Calculated properties

monoclinic zirconium dioxide, Mn at the Zr position (MnZr), charge +2, spin 1/2, about C1 symmetry, nucleus: Zr with 7 O at 2.03 to 2.33 Å, 3.94 Å from the atom with the most spin; DD-PBE0 on HSE06 geometries (remark: hardly checked against measurements for such a metal; the ground state is unsure; may be spin-contaminated; the isotropic part lacks core polarization); anisotropic component (A∥ − A_iso)/2 of the ⁹¹Zr hyperfine tensor -1.06 MHz
ordered Hf0.5Zr0.5O2 (No. 7), Sr–H complex (Sr_Hf–H_i), polar orthorhombic phase, Hf and Zr in alternate (001) planes, charge 0, spin 1/2, about C1 symmetry, nucleus: Zr with 7 O at 2.02 to 2.31 Å, 2.1 Å from the atom with the most spin; DD-PBE0 on HSE06 geometries (remark: this charge is never the stable one; the isotropic part lacks core polarization); anisotropic component (A∥ − A_iso)/2 of the ⁹¹Zr hyperfine tensor 0.80 MHz